compound & symmetry & theory & exfoliation energy per unit area [meV/Å²] & E$_{exf}$ per atom [meV/atom] & single-layer ionisation potential [eV] & depth of the monolayer conduction band minimum below the vacuum level [eV] \\
\hline
ZrSe$_{2}$ & P6$_{3}$mc & r²SCAN+rVV10 & 17.7 & 73 & 5.98 & 5.15 \\